Calculated properties

compound  symmetry  theory  result
AlGa2BSb3As  Pm  GGA-PBEsol  shear modulus (Hill average) 37.16 GPa; Young's modulus (Hill average) 93.21 GPa; highest zone-centre vibration of the computed cell 553.7 cm⁻¹; energy of mixing from AlB3Sb3As and AlGa3Sb3As in the Pm structure 28.07 meV/atom; Poisson's ratio (Hill average) 0.254; Vickers hardness (empirical estimate) 5.611 GPa
Ta2VC3  P-3m1  PET-OMAD-S (machine-learned potential)  shear modulus (Hill average) 172.6 GPa; Young's modulus (Hill average) 435.0 GPa; elastic constant C11 522.9 GPa; elastic constant C12 173.7 GPa; elastic constant C13 216.9 GPa; elastic constant C33 457.6 GPa
orthorhombic ordered NbW0.5Mo0.5  Cmm2, #35  MACE-MPA-0 (machine-learned potential)  shear modulus (Hill average) 75.42 GPa; Young's modulus (Hill average) 206.6 GPa; Poisson's ratio (Hill average) 0.369; longitudinal speed of sound in a polycrystal 5.655 km/s; transverse speed of sound in a polycrystal 2.573 km/s; elastic Debye temperature 336.1 K
monoclinic Ag5 Bi1 F8  C2/m, #12  r²SCAN  shear modulus (Hill average) 6.01 GPa; Young's modulus (Hill average) 17.16 GPa; Poisson's ratio (Hill average) 0.428; longitudinal speed of sound in a polycrystal 2.684 km/s; transverse speed of sound in a polycrystal 0.954 km/s
monoclinic ordered Ga0.25In0.75As0.5P0.25Sb0.25  Cm, #8  GGA-PBEsol  shear modulus (Hill average) 27.80 GPa; Young's modulus (Hill average) 71.65 GPa; Poisson's ratio (Hill average) 0.289; Vickers hardness (empirical estimate) 4.198 GPa; longitudinal speed of sound in a polycrystal 4.160 km/s; transverse speed of sound in a polycrystal 2.268 km/s
hexagonal Ni6 Si4 Ta1  P-6m2, #187  PET-OMat-S (machine-learned potential)  shear modulus (Hill average) 74.17 GPa; Young's modulus (Hill average) 197.4 GPa; elastic constant C11 273.2 GPa; elastic constant C12 146.5 GPa; elastic constant C13 157.2 GPa; elastic constant C33 280.0 GPa
monoclinic Cu2 Ge1 O3  Cc, #9  MACE-MPA-0+D3(BJ) (machine-learned potential)  shear modulus (Hill average) 20.07 GPa; Young's modulus (Hill average) 54.97 GPa; Poisson's ratio (Hill average) 0.369; longitudinal speed of sound in a polycrystal 4.179 km/s; transverse speed of sound in a polycrystal 1.904 km/s; elastic Debye temperature 276.2 K
orthorhombic Ir1 Mo2 Pd5  Amm2, #38  PET-OMAD-S (machine-learned potential)  shear modulus (Hill average) 90.46 GPa; Young's modulus (Hill average) 241.6 GPa; highest zone-centre vibration of the computed cell 228.8 cm⁻¹; energy of mixing from MoIr3 and MoPd3 in the P63/mmc structure 13.92 meV/atom; Poisson's ratio (Hill average) 0.335; longitudinal speed of sound in a polycrystal 5.275 km/s
PdZnF4  I-4  PET-OMat-S (machine-learned potential)  shear modulus (Hill average) 5.00 GPa; Young's modulus (Hill average) 13.25 GPa; elastic constant C11 42.40 GPa; elastic constant C12 -1.83 GPa; elastic constant C13 13.59 GPa; elastic constant C33 10.88 GPa
ScZrW4  F-43m  PET-OMAD-S (machine-learned potential)  shear modulus (Hill average) 74.84 GPa; Young's modulus (Hill average) 199.5 GPa; elastic constant C11 283.4 GPa; elastic constant C12 156.9 GPa; elastic constant C44 83.75 GPa; Poisson's ratio (Hill average) 0.333
cubic Ag1 In2 Sc1  Fm-3m, #225  LDA  shear modulus (Hill average) 23.32 GPa; Young's modulus (Hill average) 64.04 GPa; elastic constant C11 108.6 GPa; elastic constant C12 71.87 GPa; elastic constant C44 27.35 GPa; Poisson's ratio (Hill average) 0.373
orthorhombic Ag1 Pd2 Pt2 Sr1  Imm2, #44  PET-OMAD-S (machine-learned potential)  shear modulus (Hill average) 52.44 GPa; Young's modulus (Hill average) 139.2 GPa; highest zone-centre vibration of the computed cell 260.5 cm⁻¹; energy of mixing from SrPd4Ag and SrPt4Ag in the F-43m structure -5.492 meV/atom; Poisson's ratio (Hill average) 0.328; longitudinal speed of sound in a polycrystal 4.071 km/s
monoclinic Ag1 F6 Ga1 Rb1  C2, #5  PET-MAD-S 1.6 (machine-learned potential)  shear modulus (Hill average) 9.87 GPa; Young's modulus (Hill average) 26.77 GPa; Poisson's ratio (Hill average) 0.356; longitudinal speed of sound in a polycrystal 3.369 km/s; transverse speed of sound in a polycrystal 1.592 km/s; elastic Debye temperature 204.0 K
MgLuZn  P-62m  PET-OMat-S (machine-learned potential)  shear modulus (Hill average) 19.32 GPa; Young's modulus (Hill average) 51.79 GPa; elastic constant C11 84.21 GPa; elastic constant C12 33.79 GPa; elastic constant C13 52.26 GPa; elastic constant C33 52.89 GPa
orthorhombic Br2 H5 N1  Imm2, #44  PET-MAD-S 1.6+D3(BJ) (machine-learned potential)  shear modulus (Hill average) 4.90 GPa; Young's modulus (Hill average) 13.11 GPa; Poisson's ratio (Hill average) 0.337
tetragonal Cs1 Cu1 Na2 O2  I4/mmm, #139  GGA-PBEsol  shear modulus (Hill average) 9.06 GPa; Young's modulus (Hill average) 25.31 GPa; elastic constant C11 66.52 GPa; elastic constant C12 24.56 GPa; elastic constant C13 33.54 GPa
LaAu4Ag2  I4/mmm  PET-MAD-S 1.6 (machine-learned potential)  shear modulus (Hill average) 28.07 GPa; Young's modulus (Hill average) 76.61 GPa; elastic constant C11 130.8 GPa; elastic constant C12 82.88 GPa; elastic constant C13 64.97 GPa; elastic constant C33 163.7 GPa
rhombohedral ordered CdS0.2Se0.4Te0.4  R3m, #160  Stillinger-Weber (force field)  shear modulus (Hill average) 26.00 GPa; Young's modulus (Hill average) 66.22 GPa; elastic constant C11 83.41 GPa; elastic constant C12 31.02 GPa; elastic constant C13 29.46 GPa; elastic constant C33 92.29 GPa
monoclinic Cu2 Hf1 Te3  P2_1/m, #11  PET-OMat-S (machine-learned potential)  shear modulus (Hill average) 18.50 GPa; Young's modulus (Hill average) 46.79 GPa; Poisson's ratio (Hill average) 0.264; longitudinal speed of sound in a polycrystal 2.782 km/s; transverse speed of sound in a polycrystal 1.575 km/s; elastic Debye temperature 177.1 K
monoclinic Al2 Hg1 Se2 Te2  C2, #5  GGA-PBEsol  shear modulus (Hill average) 18.51 GPa; Young's modulus (Hill average) 46.86 GPa; Poisson's ratio (Hill average) 0.266; longitudinal speed of sound in a polycrystal 3.234 km/s; transverse speed of sound in a polycrystal 1.825 km/s
Hf2MoPt  Fm-3m  PET-OMAD-S (machine-learned potential)  shear modulus (Hill average) 77.85 GPa; Young's modulus (Hill average) 203.8 GPa; elastic constant C11 287.2 GPa; elastic constant C12 122.7 GPa; elastic constant C44 75.02 GPa; Poisson's ratio (Hill average) 0.309
rhombohedral C2 Nb2 Ti1  R-3m, #166  MACE-MPA-0 (machine-learned potential)  shear modulus (Hill average) 111.6 GPa; Young's modulus (Hill average) 294.3 GPa; elastic constant C11 494.8 GPa; elastic constant C12 189.3 GPa; elastic constant C13 160.9 GPa; elastic constant C33 435.5 GPa
tetragonal ordered Sr0.25Ba0.75S  P4/mmm, #123  PET-OMat-S (machine-learned potential)  shear modulus (Hill average) 25.48 GPa; Young's modulus (Hill average) 63.62 GPa; elastic constant C11 74.27 GPa; elastic constant C12 35.44 GPa; elastic constant C13 16.86 GPa; elastic constant C33 92.34 GPa
tetragonal Ba2 N1 P2 Sc2  I4/mmm, #139  SevenNet-l3i5 (machine-learned potential)  shear modulus (Hill average) 15.87 GPa; Young's modulus (Hill average) 40.10 GPa; elastic constant C11 132.7 GPa; elastic constant C12 42.82 GPa; elastic constant C13 3.87 GPa; elastic constant C33 15.45 GPa
PrAgGa2Al  I-4m2  PET-OMat-S (machine-learned potential)  shear modulus (Hill average) 43.53 GPa; Young's modulus (Hill average) 109.5 GPa; elastic constant C11 123.8 GPa; elastic constant C12 38.57 GPa; elastic constant C13 55.60 GPa; elastic constant C33 135.6 GPa
rhombohedral ordered In0.8Ga0.2As0.4P0.6  R3m, #160  PET-OMat-S (machine-learned potential)  shear modulus (Hill average) 29.70 GPa; Young's modulus (Hill average) 75.55 GPa; elastic constant C11 98.28 GPa; elastic constant C12 34.90 GPa; elastic constant C13 29.69 GPa; elastic constant C33 112.5 GPa
tetragonal Mg1 Ni2 P2  I4/mmm, #139  PET-OMat-S (machine-learned potential)  shear modulus (Hill average) 40.86 GPa; Young's modulus (Hill average) 111.3 GPa; elastic constant C11 206.2 GPa; elastic constant C12 73.34 GPa; elastic constant C13 105.8 GPa; elastic constant C33 243.5 GPa
hexagonal Rb1 S4 Tl1 Y2  P-6m2, #187  PET-OMat-S (machine-learned potential)  shear modulus (Hill average) 24.29 GPa; Young's modulus (Hill average) 61.35 GPa; elastic constant C11 80.65 GPa; elastic constant C12 27.00 GPa; elastic constant C13 24.04 GPa; elastic constant C33 77.31 GPa
SrMg2PAs  P3m1  vdW-DF3-opt1  shear modulus (Hill average) 40.50 GPa; Young's modulus (Hill average) 97.46 GPa; elastic constant C11 108.8 GPa; elastic constant C12 32.65 GPa; elastic constant C13 28.39 GPa
monoclinic Au2 Cl1 Cs4 H1  P2/m, #10  GGA-PBEsol  shear modulus (Hill average) 5.25 GPa; Young's modulus (Hill average) 13.57 GPa; Poisson's ratio (Hill average) 0.292; longitudinal speed of sound in a polycrystal 1.914 km/s; transverse speed of sound in a polycrystal 1.036 km/s; elastic Debye temperature 99.99 K
cubic O8 Sn1 Sr6  Fm-3m, #225  PET-OMAD-S (machine-learned potential)  shear modulus (Hill average) 51.80 GPa; Young's modulus (Hill average) 130.2 GPa; elastic constant C11 166.8 GPa; elastic constant C12 50.26 GPa; elastic constant C44 47.89 GPa; Poisson's ratio (Hill average) 0.257
tetragonal ordered LuSc0.5In0.5N2  P4/mmm, #123  GGA-PBEsol  shear modulus (Hill average) 134.2 GPa; Young's modulus (Hill average) 324.8 GPa; elastic constant C11 359.6 GPa; elastic constant C12 99.44 GPa; elastic constant C13 98.31 GPa; elastic constant C33 367.6 GPa